{"formula": "an In dangling bond (backed by two As and two O) with added OH near the interface of Al2O3 on In-terminated InAs(001)", "case": "1.0 Å into the InAs from interface 1, the upper cation-terminated (001) face of InAs against Al2O3", "xc": "HISS", "remark": "one site in one model; the site was built around H, so may be tight; a lower structure may be missing; the passivant also bonds to other atoms; not checked against measurements", "passivation reaction energy (negative if exothermic) exchanging atoms with O2 molecules and H2 molecules (Fermi level at mid-gap of InAs) [eV]": -1.69, "passivation reaction energy (negative if exothermic) from H2O, releasing 1/2 H2 (Fermi level at mid-gap of InAs) [eV]": 1.06}
{"formula": "a Ge dangling bond (backed by two Ge and one Si) with added OH near the interface of SiO2 on relaxed Si0.25Ge0.75(001)", "case": "0.5 Å into the Si0.25Ge0.75 from interface 2", "xc": "r2SCAN", "remark": "one site in one model; the site was built around H, so may be tight; a lower structure may be missing; not checked against measurements", "passivation reaction energy (negative if exothermic) exchanging atoms with O2 molecules and H2 molecules (Fermi level at mid-gap of Si0.25Ge0.75) [eV]": -2.96, "passivation reaction energy (negative if exothermic) from H2O, releasing 1/2 H2 (Fermi level at mid-gap of Si0.25Ge0.75) [eV]": -0.47}
{"formula": "Si_2O≡Si• dangling bond with added OH, near the Al₂O₃/Si(001) interface", "case": "0.6 Å into the Si from interface 1, the upper (001) face of Si against Al2O3", "xc": "r2SCAN", "remark": "one site in one model; the site was built around H, so may be tight; a lower structure may be missing; not checked against measurements", "passivation reaction energy (negative if exothermic) exchanging atoms with O2 molecules and H2 molecules (Fermi level at mid-gap of Si) [eV]": -4.55, "passivation reaction energy (negative if exothermic) from H2O, releasing 1/2 H2 (Fermi level at mid-gap of Si) [eV]": -2.07}